Calculated properties

Task: estimate the HSE06 (partly with r2SCAN force constants) + T-matrix and Boltzmann transport result for Mn on Al's site in wurtzite AlN (space group P63mc) (neutral, 4 unpaired electrons, 1e20 defects/cm³, averaged over directions) (remark: the same calculation in r2SCAN missed its lab check; leaves out scattering by the defect's spin or reorientation).
Answer: lattice thermal conductivity (T = 300 K, boundary mean free path Λ_b = 20 nm) 28.7 W/m-K, lattice thermal conductivity (T = 300 K, boundary mean free path Λ_b = 100 nm) 57.9 W/m-K and lattice thermal conductivity (T = 300 K, boundary mean free path Λ_b = 1000 nm) 93.3 W/m-K

Task: estimate the HSE06 (partly with r2SCAN force constants) + T-matrix and Boltzmann transport result for substitutional La on the Mg site in MgO (space group Fm-3m) (1E20 defects/cc, defect charge +1, free-carrier scattering off) (remark: the same calculation in r2SCAN missed its lab check on dopants that give free carriers; the defect's scattering is probably a little low).
Answer: phonon thermal conductivity at 300 K with defect-induced force-constant changes but no mass difference 38.9 W/m-K

Q: What does r2SCAN + T-matrix and Boltzmann transport give for substitutional Be on the B site in c-BP (q = -1, without phonon-carrier scattering) (remark: this method missed its lab check on dopants that give free carriers)?
A: The lattice thermal conductivity at 300 K for a defect concentration of 1 × 10¹⁷ cm⁻³ is 473 W/m-K, the lattice component of the thermal conductivity at 300 K with 1 × 10¹⁸ defects per cm³ is 470 W/m-K, the κ_L at 300 K with 1 × 10¹⁹ defects/cm³ is 451 W/m-K, the phonon thermal conductivity at 300 K and a defect density of 1 × 10²⁰ cm⁻³ is 346 W/m-K and the lattice thermal conductivity κ_L (300 K, 1e21 defects/cm³) is 165 W/m-K.

Task: estimate the r2SCAN + T-matrix and Boltzmann transport result for substitutional Zr on the Si site in 4H-SiC (4H, Si(k) site, neutral charge state, defect concentration 1×10²⁰ cm⁻³) (remark: this method missed its lab check).
Answer: κ_L (⊥ c, 300 K) 175 W/m-K and κ_L ∥ c at 300 K 150 W/m-K

Q: What does HSE06 (partly with r2SCAN force constants) + T-matrix and Boltzmann transport give for an As interstitial defect in diamond cubic Si (space group Fd-3m) (q = +1, without phonon-carrier scattering) (remark: the same calculation in r2SCAN missed its lab check on dopants that give free carriers; from a small supercell, whose images affect the defect strongly)?
A: The lattice thermal conductivity at 300 K for a defect concentration of 1 × 10¹⁷ cm⁻³ is 173 W/m-K, the lattice component of the thermal conductivity at 300 K with 1 × 10¹⁸ defects per cm³ is 165 W/m-K, the κ_L at 300 K with 1 × 10¹⁹ defects/cm³ is 127 W/m-K and the phonon thermal conductivity at 300 K and a defect density of 1 × 10²⁰ cm⁻³ is 63.4 W/m-K.

Q: What does r2SCAN + T-matrix and Boltzmann transport give for substitutional Zn on the Zr site in monoclinic ZrO2 (space group P2_1/c) (direction-averaged, q = -2, n_def = 1e20 cm⁻³, carrier-phonon scattering not included) (remark: this method missed its lab check on dopants that give free carriers; the defect's scattering is probably a little low; the host's anharmonic force constants fit less well than usual)?
A: The lattice thermal conductivity (T = 300 K, boundary mean free path Λ_b = 20 nm) is 4.47 W/m-K, the lattice thermal conductivity (T = 300 K, boundary mean free path Λ_b = 100 nm) is 6.15 W/m-K and the lattice thermal conductivity (T = 300 K, boundary mean free path Λ_b = 1000 nm) is 7.88 W/m-K.

Task: estimate the r2SCAN + T-matrix and Boltzmann transport result for substitutional Pd on the In site in bixbyite In2O3 (space group Ia-3) (In(S6) site, q = +1, without phonon-carrier scattering, n_def = 1e20 cm⁻³) (remark: this method missed its lab check on dopants that give free carriers; the defect's scattering is probably a little low).
Answer: lattice thermal conductivity (T = 300 K, boundary mean free path Λ_b = 20 nm) 3.63 W/m-K, lattice thermal conductivity (T = 300 K, boundary mean free path Λ_b = 100 nm) 6.07 W/m-K and lattice thermal conductivity (T = 300 K, boundary mean free path Λ_b = 1000 nm) 10.2 W/m-K

Task: estimate the PBEsol (partly with r2SCAN force constants) + T-matrix and Boltzmann transport result for Fe on Al's site in alpha-Al2O3 (space group R-3c) (charge +2, 3 unpaired electrons, no free-carrier scattering, 1e20 defects/cm³, averaged over directions) (remark: the same calculation in r2SCAN missed its lab check on dopants that give free carriers; leaves out scattering by the defect's spin or reorientation).
Answer: phonon thermal conductivity at 300 K with the defect's mass mismatch but unchanged force constants 33.7 W/m-K

Task: estimate the HSE06 (partly with r2SCAN force constants) + T-matrix and Boltzmann transport result for substitutional As on the In site in wurtzite InN (direction-averaged, q = +2, n_def = 1e20 cm⁻³, carrier-phonon scattering not included) (remark: the same calculation in r2SCAN missed its lab check on dopants that give free carriers).
Answer: phonon thermal conductivity at 300 K with the defect's mass mismatch but unchanged force constants 100 W/m-K

Task: estimate the PBEsol (partly with r2SCAN force constants) + T-matrix and Boltzmann transport result for Cl on As's site in zinc-blende GaAs (space group F-43m) (charge +2, no free-carrier scattering, 1e20 defects/cm³) (remark: the same calculation in r2SCAN missed its lab check on dopants that give free carriers; the defect's scattering is probably a little low).
Answer: lattice thermal conductivity (T = 300 K, boundary mean free path Λ_b = 20 nm) 4.62 W/m-K, lattice thermal conductivity (T = 300 K, boundary mean free path Λ_b = 100 nm) 7.97 W/m-K and lattice thermal conductivity (T = 300 K, boundary mean free path Λ_b = 1000 nm) 12.4 W/m-K

Task: estimate the PBEsol (partly with r2SCAN force constants) + T-matrix and Boltzmann transport result for V_As in cubic BAs (space group F-43m) (1E20 defects/cc, defect charge +1, free-carrier scattering off) (remark: the same calculation in r2SCAN missed its lab check on dopants that give free carriers; from a small supercell, whose images affect the defect strongly; a lower structure may have been missed; this charge state may not be the stable one).
Answer: lattice thermal conductivity (T = 300 K, boundary mean free path Λ_b = 20 nm) 14.9 W/m-K, lattice thermal conductivity (T = 300 K, boundary mean free path Λ_b = 100 nm) 30.1 W/m-K and lattice thermal conductivity (T = 300 K, boundary mean free path Λ_b = 1000 nm) 48.0 W/m-K

Q: What does PBEsol (partly with r2SCAN force constants) + T-matrix and Boltzmann transport give for substitutional Ti on the Zn site in ZnInGaO4 (space group R3m) (ordered host, defect charge +2, defect density 1E20/cm³, carrier scattering of phonons omitted, direction-averaged) (remark: the same calculation in r2SCAN missed its lab check on dopants that give free carriers; the defect's scattering is probably a little low; the real, disordered material conducts heat much less well)?
A: The lattice thermal conductivity (T = 300 K, boundary mean free path Λ_b = 20 nm) is 4.84 W/m-K, the lattice thermal conductivity (T = 300 K, boundary mean free path Λ_b = 100 nm) is 8.32 W/m-K and the lattice thermal conductivity (T = 300 K, boundary mean free path Λ_b = 1000 nm) is 14.1 W/m-K.

Task: estimate the HSE06 (partly with r2SCAN force constants) + T-matrix and Boltzmann transport result for substitutional Sr on the Ga site in wurtzite GaN (space group P6_3mc) (direction-averaged, q = -1, n_def = 1e20 cm⁻³, carrier-phonon scattering not included) (remark: the same calculation in r2SCAN missed its lab check on dopants that give free carriers; the defect's scattering is probably a little low; from a small supercell, whose images affect the defect strongly).
Answer: lattice thermal conductivity (T = 300 K, boundary mean free path Λ_b = 20 nm) 16.4 W/m-K, lattice thermal conductivity (T = 300 K, boundary mean free path Λ_b = 100 nm) 35.0 W/m-K and lattice thermal conductivity (T = 300 K, boundary mean free path Λ_b = 1000 nm) 59.4 W/m-K

Q: What does PBEsol (partly with r2SCAN force constants) + T-matrix and Boltzmann transport give for W on Si's site in zinc-blende GeSi (space group F-43m) (ordered model, neutral, 2 unpaired electrons, 1e20 defects/cm³) (remark: the same calculation in r2SCAN missed its lab check; leaves out scattering by the defect's spin or reorientation; from a small supercell, whose images affect the defect strongly; the real, disordered material conducts heat much less well)?
A: The phonon thermal conductivity at 300 K with the defect's mass mismatch but unchanged force constants is 41.0 W/m-K and the phonon thermal conductivity at 300 K with defect-induced force-constant changes but no mass difference is 50.7 W/m-K.

Q: What does HSE06 (partly with r2SCAN force constants) + T-matrix and Boltzmann transport give for a Be substitutional in diamond-cubic Ge (space group Fd-3m) (1E20 defects/cc, defect charge -2, free-carrier scattering off) (remark: the same calculation in r2SCAN missed its lab check on dopants that give free carriers; from a small supercell, whose images affect the defect strongly)?
A: The phonon thermal conductivity at 300 K with the defect's mass mismatch but unchanged force constants is 56.5 W/m-K and the phonon thermal conductivity at 300 K with defect-induced force-constant changes but no mass difference is 58.0 W/m-K.

Q: What does r2SCAN + T-matrix and Boltzmann transport give for substitutional H on the O site in zincite (ZnO) (direction-averaged, q = +1, n_def = 1e20 cm⁻³, carrier-phonon scattering not included) (remark: this method missed its lab check on dopants that give free carriers; the defect's scattering is probably a little low; rough, as an atom is too loosely held to be harmonic)?
A: The phonon thermal conductivity at 300 K with defect-induced force-constant changes but no mass difference is 26.4 W/m-K.

Task: estimate the PBEsol (partly with r2SCAN force constants) + T-matrix and Boltzmann transport result for substitutional Si on the P site in zinc-blende AlP (1E20 defects/cc, defect charge -1, free-carrier scattering off) (remark: the same calculation in r2SCAN missed its lab check on dopants that give free carriers; the defect's scattering is probably a little low; the change in the bonds probably reaches beyond the atoms calculated).
Answer: phonon thermal conductivity at 300 K with defect-induced force-constant changes but no mass difference 71.2 W/m-K

Task: estimate the HSE06 (partly with r2SCAN force constants) + T-matrix and Boltzmann transport result for substitutional Nb on the Sn site in rutile SnO2 (space group P4_2/mnm) (1E20 defects/cc, defect charge +1, free-carrier scattering off) (remark: the same calculation in r2SCAN missed its lab check on dopants that give free carriers; the defect's scattering is probably a little low; the change in the bonds probably reaches beyond the atoms calculated).
Answer: κ_L (⊥ c, 300 K) 35.8 W/m-K and κ_L ∥ c at 300 K 52.5 W/m-K

Q: What does PBEsol (partly with r2SCAN force constants) + T-matrix and Boltzmann transport give for substitutional B on the Sb site in GaSb-I (1E20 defects/cc, defect charge -2, free-carrier scattering off) (remark: the same calculation in r2SCAN missed its lab check on dopants that give free carriers; the host's gap nearly or wholly closes in this functional)?
A: The phonon thermal conductivity at 300 K with the defect's mass mismatch but unchanged force constants is 22.3 W/m-K.

Q: What does r2SCAN + T-matrix and Boltzmann transport give for an O substitutional in cubic diamond (C) (charge state 0, 2 unpaired spins, defect concentration 1e20 cm⁻³) (remark: this method missed its lab check; leaves out scattering by the defect's spin or reorientation)?
A: The phonon thermal conductivity at 300 K with the defect's mass mismatch but unchanged force constants is 1990 W/m-K and the phonon thermal conductivity at 300 K with defect-induced force-constant changes but no mass difference is 830 W/m-K.

Q: What does HSE06 (partly with r2SCAN force constants) + T-matrix and Boltzmann transport give for substitutional O on the P site in zinc-blende InP (1E20 defects/cc, defect charge -1, free-carrier scattering off) (remark: the same calculation in r2SCAN missed its lab check on dopants that give free carriers; the defect's scattering is probably a little low; from a small supercell, whose images affect the defect strongly)?
A: The lattice thermal conductivity (T = 300 K, boundary mean free path Λ_b = 20 nm) is 3.75 W/m-K, the lattice thermal conductivity (T = 300 K, boundary mean free path Λ_b = 100 nm) is 8.47 W/m-K and the lattice thermal conductivity (T = 300 K, boundary mean free path Λ_b = 1000 nm) is 18.0 W/m-K.

Q: What does HSE06 (partly with r2SCAN force constants) + T-matrix and Boltzmann transport give for Er on Ga's site in beta-Ga2O3 (space group C2/m) (octahedral Ga site, neutral, averaged over directions) (remark: the same calculation in r2SCAN missed its lab check)?
A: The lattice thermal conductivity at 300 K for a defect concentration of 1 × 10¹⁷ cm⁻³ is 16.2 W/m-K, the lattice component of the thermal conductivity at 300 K with 1 × 10¹⁸ defects per cm³ is 16.2 W/m-K, the κ_L at 300 K with 1 × 10¹⁹ defects/cm³ is 15.5 W/m-K, the phonon thermal conductivity at 300 K and a defect density of 1 × 10²⁰ cm⁻³ is 12.7 W/m-K and the lattice thermal conductivity κ_L (300 K, 1e21 defects/cm³) is 7.37 W/m-K.

Q: What does r2SCAN + T-matrix and Boltzmann transport give for substitutional Au on the Si site in beta-Si3N4 (defect charge -3, Au in a relaxed off-site position, scattering by free carriers excluded, 1e20 defects per cm³) (remark: this method missed its lab check on dopants that give free carriers; the defect's scattering is probably a little low; this method makes the pure crystal's conductivity far too high)?
A: The κ_L (⊥ c, 300 K) is 30.0 W/m-K and the κ_L ∥ c at 300 K is 57.9 W/m-K.